At the DFT-PBEsol level, Ta6OsRu in P4/mmm shows an optical reflectivity at a wavelength of 589 nm of 54.44 %, a refractive index at a wavelength of 589 nm of 3.209 and a refractive index at a wavelength of 193 nm of 1.515.

At the DFT-PBEsol level, D022 VPd3(100) surface in I4/mmm (7.6 Å film) (remark: not the ground state) shows a magnetic moment per atom of 0.2 μ_B/atom.

At the DFT-r2SCAN level, a neutral vacancy on the hydrogen sublattice (V_{H}) (site 3 of 3) in BaH4O3 in Pmc2_1 (32-atom cell) shows a total spin moment ms of the cell of 1 μB and a largest atomic spin magnetic moment of 0.311 μB.

At the DFT-PBEsol level, Zr4GaSnC2 in P-6m2 shows an incompressibility of 140 GPa.